compound	symmetry	case	functional	remark	result
In-Ga-Zn oxide (amorphous, 10:1:1 metal atomic ratio)	-	O atom (bonded to 4 In; 3.42 Å from the defect) at interstitial H (charge +1; as a hydroxyl; nearest metals In at 2.6 Å, In at 2.6 Å, Zn at 2.7 Å, In at 2.8 Å and In at 3.3 Å)	HSE06 on r²SCAN geometries	such values missed their lab check; a learned potential made the glass; the sign means little, as η is near 1	quadrupole coupling C_Q of ¹⁷O 2.63 MHz
β-gallia	-	Ga-site Cd (Cd_Ga), Ga_oct site, q = -1, 1×10²⁰ defects cm⁻³, T = 300 K, RTA without phonon-electron scattering	PBEsol (partly with r²SCAN force constants) + T-matrix and Boltzmann transport	the same calculation in r2SCAN missed its lab check on dopants that give free carriers; the defect's scattering is probably a little low	phonon frequency (below which 50% of the heat is carried) 2.0 THz; phonon mean free path (below which 50% of the heat is carried) 67 nm
a single Mo adatom on Al(111) with Ga in a quarter of its top layer	-	-	r²SCAN+rVV10	the adatom is metastable, as it's lower once it enters or rearranges the surface; functionals disagree on its spin; the added element's arrangement is assumed	energy change on exchange with a surface atom -2.632 eV
(110)-oriented silicon in which every top surface atom carries one H atom	-	etch step (*Si)(*SiH)2Si(NH2) + HCl(g) → (*Si)(*SiH)SiCl(NH2) + *SiH2 (HCl breaking the Si-Si chain bond), lateral cell size: 1.25 nm²	transition-state theory on rev-vdW-DF2//r²SCAN+rVV10	r2SCAN+rVV10 missed its lab check on barriers	log10 of the rate of crossing the barrier in s⁻¹ (from the gas at 1 Torr, per free site, 25 °C) -17.0; log10 of the rate of crossing the barrier in s⁻¹ (from the gas at 1 Torr, per free site, 250 °C) -8.5; log10 of the rate of crossing the barrier in s⁻¹ (from the gas at 1 Torr, per free site, 600 °C) -3.9; log10 of the rate constant of crossing the barrier in s⁻¹ (from the adsorbed state, 25 °C) -13.3; log10 of the rate constant of crossing the barrier in s⁻¹ (from the adsorbed state, 250 °C) -2.1; log10 of the rate constant of crossing the barrier in s⁻¹ (from the adsorbed state, 600 °C) 4.0
saddle point for F migration into the Si-terminated (110) surface of Mo3Si	-	F coverage 10.3 nm⁻² (7 per cell), least strongly bound atom between its lowest-energy surface and subsurface (depth ≤ 2.15 Å) sites, others stay on the surface	rev-vdW-DF2	the saddle leads to a state with another adatom moved	height of F above the clean surface's top atoms -2.21 Å; distance from F to the nearest Si 1.78 Å; distance from F to the nearest Mo 2.11 Å; distance from F to the nearest other F of the layer 4.08 Å; Bader charge of F -0.95 e
Rh(cod)Cp adsorbed on Rh(111) precovered with 7.6 CO per nm²	-	1.57 nm² cell, cod: 1,5-cyclooctadiene	RPBE//rev-vdW-DF2	the same calculation in rev-vdW-DF2 missed its lab check on clean surfaces	formation energy (against Rh(cod)Cp(g)) 0.12 eV; change in adsorption energy from the clean surface (positive if weaker) -0.06 eV
amorphous In-Ga oxide (In:Ga = 2:1)	-	Ga atom (neighbours O at 1.81, 1.84 and 1.90 Å; H at 1.66 Å; nearest metal In at 3.06 Å; 1.66 Å from the defect) at an O vacancy holding two H (charge +2; as one H on metal and a hydroxyl; the missing O was bonded to 2 In and 2 Ga; nearest metals Ga at 1.9 Å, In at 2.2 Å, In at 2.3 Å, Ga at 3.3 Å and Ga at 3.5 Å)	LAK ΔSCF on r²SCAN geometries	not checked against measurements; a learned potential made the glass; without the cell's charged background, about 0.2 eV higher per unit of positive charge	core-level Ga 2p binding-energy shift (relative to its element's mean in the defect-free film) 0.23 eV
clean wurtzite ZnO(10-10)	-	ordered monolayer of the carboxylic acid C12H24O3 (R-COOH → RCOO* + H*, R = 11-hydroxyundecyl, H* on a surface anion), coverage 2.98 molecules nm⁻², 1 per surface cell	r²SCAN+rVV10 on rev-vdW-DF2 geometries	not checked against measurements	reaction energy per molecule (from the uncoated surface and the gas, negative if favourable) -3.45 eV
SiCl4 on Si-precovered (13.7 nm⁻²), Si-terminated NbSi2(10-12)	-	periodic surface cell of 1.53 square nanometres	RPBE//rev-vdW-DF2	the same calculation in rev-vdW-DF2 missed its lab check on clean surfaces; the layer has a lower arrangement that the search missed	adsorption energy (negative if bound) 0.26 eV; change in adsorption energy from the clean surface (positive if weaker) 0.04 eV
amorphous La2Si2O7	-	reaction La-O + NH3 → La-NH2 + H-O of one molecule with one La-O bond, at one 2.68 Å bond picked as typical, with the attacked La bonded to 7 O, and the leaving O to 1 Si and 3 La at angles of 88°, 102° and 105° to the bond	r²SCAN+rVV10	a learned potential made the glass; other bonds change too; rough, as the saddle's unstable mode wasn't resolved; includes a lasting rearrangement of the glass; a higher saddle may lie on the way	zero-point correction to the transition-state energy (relative to the free gas and the empty glass) 0.06 eV
bare rutile TiO2(110)	-	ordered monolayer of the thiol C12H10S (R-SH → RS* + H*, R = biphenyl-4-yl, H* on a surface anion), 3.49 molecules per nm², 2 per cell	optB88-vdW on rev-vdW-DF2 geometries	not checked against measurements; sensitive to the slab's thickness	reaction energy per molecule (from the uncoated surface and the gas, negative if favourable) -1.62 eV
amorphous In-Ga-Zn oxide (In:Ga:Zn = 1:4:1)	-	O atom (bonded to 1 In and 3 Ga; 3.35 Å from the defect) at an O vacancy (charge 0; the missing O was bonded to 1 In and 2 Ga; nearest metals Ga at 1.8 Å, In at 1.8 Å, Ga at 2.6 Å, Ga at 3.3 Å and Ga at 3.3 Å)	HSE06 on r²SCAN geometries	such values missed their lab check; a learned potential made the glass	quadrupole coupling C_Q of ¹⁷O 2.65 MHz
CHCCCHO adsorbed on Ir(100)	-	-	rev-vdW-DF2	-	net Bader charge on the adsorbate -0.79 e; work function change on adsorption (one adsorbate per 1.19 nm²) -0.67 eV; highest harmonic wavenumber of the adsorbate 3050 cm-1
SiFI2* → SiFI* + I* on Si/Ti-terminated Ti5Si3(0001)	-	-	harmonic transition-state theory on RPBE//rev-vdW-DF2	the program warned about an electronic state; the barrier may be far too high, as the path may not begin at the reactant's lowest pose	log10 of the forward rate constant in s⁻¹ (200 °C) 6.0; log10 of the forward rate constant in s⁻¹ (300 °C) 7.2; log10 of the forward rate constant in s⁻¹ (400 °C) 8.0; log10 of the backward rate constant in s⁻¹ (300 °C, per site at unit coverages) -3.7
amorphous InGaZnO4 (cooled at 3 K/ps)	-	Ga atom (bonded to 4 O; 2.32 Å from the defect) at an O vacancy holding two H (charge 0; as two H on metals; the missing O was bonded to 2 In and 2 Zn; nearest metals In at 2.0 Å, Zn at 2.0 Å, Zn at 2.2 Å, In at 2.7 Å and Ga at 3.3 Å)	r2SCAN	such values missed their lab check; a learned potential made the glass	quadrupole coupling C_Q of ⁷¹Ga -13.8 MHz; field-gradient asymmetry η 0.46
alpha-quartz SiO2	P3221	Zr on Si's site next to interstitial Cu, charge 0, spin 1/2, about C1 symmetry, nucleus: Zr with 4 O at 1.93 to 2.00 Å and 1 Cu at 2.61 Å, part of the defect, 2.61 Å from the atom with the most spin	r²SCAN on HSE06 geometries	this charge is never the stable one	net spin on the atom (in its Voronoi cell) 0.204 electrons
surface reaction SiH4(ads) + F(ads) → SiH3(ads) + HF(ads) on Ru(0001) bearing 11.8 preadsorbed F per nm²	-	periodic surface cell of 1.02 square nanometres	harmonic transition-state theory on optB88-vdW//rev-vdW-DF2	the same calculation in rev-vdW-DF2 missed its lab check on clean surfaces' barriers; an adsorbed state may be short-lived; the barrier may be too high, as the path starts above the reactants' lowest state; only an estimate, as no saddle converged	log10 of the backward rate constant in s⁻¹ (300 °C, per site at unit coverages) -8.9
AlN(10-10), with one NH2 on each top Al and one H on each top N	-	band of the antisymmetric Hf-N stretch of NH2 bonded to Hf (2 modes per cell) at the reacting site before the step N-H* + N-Hf(NH2)3* → (N)2Hf(NH2)2* + NH3 (earlier: HfCl4 binds at N-H and loses Cl as HCl, then NH3 replaces the grafted group's Cl with NH2, releasing HCl (three times)), 0.9 nm² cell	PBEsol	not checked against measurements; another conformer than in r2SCAN+rVV10; less sure, as it couples to atoms that were held; rough, from few k-points	infrared intensity (per cell, summed over both in-plane directions) 360 km/mol
β-Si3N4(0001) with 6.0 NH2 and 6.0 NH per nm²	-	band of the symmetric N-H stretch of weakly hydrogen-bonded NH2 bonded to Si (one mode per cell) at the reacting site after the step N-H* + Hf(NEtMe)4 → N-Hf(NEtMe)3* + HNEtMe, 1.5 nm² cell	PBEsol	not checked against measurements; the product may have lower forms	infrared intensity (per cell, field normal to the surface) 5.6 km/mol
Co(acac)2 adsorbed on Si-terminated CoSi2(111) precovered with 4.7 I per nm²	-	1.49 nm² cell, acac: acetylacetonate	RPBE//rev-vdW-DF2	the same calculation in rev-vdW-DF2 missed its lab check on clean surfaces	adsorption energy (negative if bound) 0.53 eV
bare Cu(110)	-	surface Cu atom (bonded to 7 Cu, and to N of the adsorbate; 0.1 Å above the adsorbate-free surface's top heavy atom; one of 2 alike) beside the adsorbed product of the step NH3 → NH2* + H* (NH3 dissociates at a bond to H), coverage 0.93 per nm²	RPBE ΔSCF on r²SCAN+rVV10 geometries	the product may have lower forms	core-level Cu 2p3/2 binding energy (from the Fermi level, calibrated to one measured line) 932.33 eV; core-level Cu 2p3/2 binding-energy shift (relative to the substrate's own line) -0.48 eV
amorphous Ga-Zn oxide (Ga:Zn = 1:1)	-	O atom (bonded to 1 Ga and 2 Zn; 3.11 Å from the defect) at interstitial H (charge -1; as a hydroxyl; nearest metals Zn at 2.4 Å, Ga at 2.5 Å, Ga at 2.6 Å, Zn at 2.6 Å and Ga at 2.9 Å)	HSE06 on r²SCAN geometries	such values missed their lab check; a learned potential made the glass; metals trap two of the electrons; the sign means little, as η is near 1	quadrupole coupling C_Q of ¹⁷O 4.37 MHz
In-Ga-Zn oxide (amorphous, 4:1:1 metal atomic ratio)	-	O atom (bonded to 2 In and 1 Ga; 3.93 Å from the defect) at interstitial H (charge -1; as a hydroxyl; nearest metals Ga at 2.5 Å, Ga at 2.5 Å, In at 2.6 Å, In at 2.7 Å and In at 2.8 Å)	HSE06 on r²SCAN geometries	such values missed their lab check; a learned potential made the glass; the structure isn't a minimum in HSE06; metals trap two of the electrons, and in HSE06 such forms are almost never as stable as charge +1	quadrupole coupling C_Q of ¹⁷O 4.54 MHz
H3PO4 attack on Si(OH)3-OH in water with cleavage of the Si-O bond	-	explicit solvation by 2 further H2O, 1 mol dm⁻³ etchant, by an associative mechanism	B3LYP-D4/C-PCM	this method missed its lab check	Gibbs energy rise at 25 °C (between the two points that set ωB97M-V's barrier) 52.8 kJ/mol
reaction Hf(N(CH3)2)2(NH2)(Cp)* → Hf(N(CH3)2)(NH2)(Cp)* + N(CH3)2* on Hf/N-terminated HfN(100)	-	-	harmonic transition-state theory on optB88-vdW//rev-vdW-DF2	the same calculation in rev-vdW-DF2 missed its lab check on barriers	log10 of the forward rate constant in s⁻¹ (200 °C) 8.1; log10 of the forward rate constant in s⁻¹ (300 °C) 9.1; log10 of the forward rate constant in s⁻¹ (400 °C) 9.8; log10 of the backward rate constant in s⁻¹ (300 °C, per site at unit coverages) 3.7
4H-carborundum	-	Mg–Mg defect pair (Mg_Si–Mg_Si), 4H polytype, charge -1, spin 3/2, on the hexagonal site of Si and the quasi-cubic site of Si, about C1 symmetry, nucleus: C with 3 Si at 1.85 to 1.86 Å and 1 Mg at 2.15 Å, 3.49 Å from the atom with the most spin	DD-PBE0 on HSE06 geometries	-	isotropic ¹³C hyperfine coupling a 11.8 MHz; axial ¹³C hyperfine coupling b (A∥ = a + 2b) 14.2 MHz; net spin on the atom (in its Voronoi cell) 0.445 electrons
magnesia	Fm-3m, No. 225	N–F defect pair (N_O–F_O), q = +1, S = 1/2, approximately C2 symmetry	PBEsol on HSE06 geometries	-	net spin on all the F atoms 0.00 electrons; net spin on all the Mg atoms 0.06 electrons; net spin on all the N atoms 0.69 electrons; net spin on all the O atoms 0.25 electrons
second transition state in the aqueous cleavage of the Si-H bond of SiH3-H by HF2⁻ with NH4⁺	-	3 further explicit waters, etchant at 1 mol/L, its parts already together, associative path; at this point: Si-H breaks and H transfer	B3LYP-D4/C-PCM	-	Si-H distance (bond to the leaving group) 1.780 Å; magnitude of the imaginary frequency 580 cm-1
In-Ga-Zn oxide (amorphous, 2:1:1 metal atomic ratio)	-	O atom (bonded to 1 In, 2 Ga and 1 Zn; to 2 In and 2 Ga without the defect; 2.81 Å from the defect) at two interstitial H from a split H2 (charge 0; as one H on metal and a hydroxyl; the metals nearest to either H are In at 1.7 Å, Zn at 2.5 Å, Ga at 2.6 Å, In at 2.6 Å and Ga at 3.0 Å)	LAK on r²SCAN geometries	such values missed their lab check; a learned potential made the glass; the structure isn't a minimum in HSE06	quadrupole coupling C_Q of ¹⁷O 3.39 MHz
surface-hydroxylated m-HfO2(-111) (2.3 OH_t and 2.3 OH_br per nm²)	-	surface Hf atom (bonded to 7 O; 1.6 Å below the adsorbate-free surface's top heavy atom) beside intact adsorbed GeCl4, θ = 0.76 nm⁻²	HSE06 ΔSCF on r²SCAN+rVV10 geometries	its lab check passed, but had no case like this; at best metastable, as a reacted form is lower; less sure for a transition metal in a compound	core-level Hf 4f7/2 binding-energy shift (relative to the substrate's own line) 0.26 eV
scandium monosilicide	Cmcm, No. 63	vacancy–O defect pair (Vac_Sc–O_i), in a hole beside the vacant site	RPBE + defect scattering theory	not checked against measurements; another form may be the real one	residual resistivity in the dilute limit (averaged over directions) 67.2 μΩ cm per at.%
O vacancy with added N near the amorphous HfO2/amorphous InGa3Zn2O8 interface	-	1.4 Å from interface 1 on the amorphous InGa3Zn2O8 side	r2SCAN	one site in one model; includes a wider rearrangement of the stack; a lower state of another sort isn't counted; a lower structure may be missing; an unsure charge correction; not checked against measurements	binding energy (positive if bound) relative to a free N atom (charge +2 before and after) 2.06 eV